First-principles data

crystal; symmetry; system; theory; result
Y2RhPd; P4/mmm; Pd-site Pt (PtPd), 1 in 8; DFT (PBEsol); electronic density of states near the Fermi level (within about 0.4 eV) 0.559 states/eV per atom
Nb3Ti5C8; R3m; C-site B (BC) (site 2 of 8), 12.5% B; r2SCAN meta-GGA; electronic density of states near the Fermi level (within about 0.4 eV) 0.242 states/eV per atom
Hf2Nb2TiC5; R3m; -; vdW-DF2; electronic density of states near the Fermi level (within about 0.4 eV) 0.295 states/eV per atom
Y4SiSbTe2; P2/m; neutral Si interstitial, 32-atom cell; HSE06 hybrid DFT; electronic density of states near the Fermi level (within about 0.4 eV) 0.276 states/eV per atom
NaCl-type indium monoarsenide; -; In-site Ag (AgIn), 1 in 16; DFT-LDA; electronic density of states near the Fermi level (within about 0.4 eV) 0.524 states/eV per atom
Ge2SbSe3; P21/m; -; rVV10; "electronic density of states near the Fermi level (within about 0.4 eV) 0.234 states/eV per atom; modulus of rigidity (Hill average) 10.69 GPa; Young's modulus E in the Hill approximation 27.87 GPa; isotropic Poisson ratio (VRH) 0.303"
MnPd6Al; P4/mmm; -; DFT (PBEsol); "electronic density of states near the Fermi level (within about 0.4 eV) 0.806 states/eV per atom; spin polarisation near the Fermi level 9.71 %; max. atomic spin moment ms 3.795 μ_B"
In2Ga5GeP2Sb6; P1; close pair; r2SCAN+SOC; electronic density of states near the Fermi level (within about 0.4 eV) 0.095 states/eV per atom